Calculated properties

When YMgKN$_2$ (P$\bar{4}$m2, tetragonal) (P = 1 GPa) is calculated with DFT (LDA), the CBM effective mass is 0.32 m_e.
We ran DFT (r2SCAN) on GaScYN$_3$ (Imm2, orthorhombic) (in the YScAlN$_3$ lattice) and found that its mean nearest-neighbor separation is 2.174 Å and its average distance from the Ga site to its 6 nearest neighbors is 2.221 Å.
We ran DFT (PBEsol) on CdHg3Zn2Te6 (P3m1) and found that its ΔH$_f$ is -0.24 eV atom⁻¹.
We ran r2SCAN+D3(BJ) on Ga5AlP6 (P3m1) and found that its orientationally averaged effective hole mass (harmonic average) is 0.253 m_e.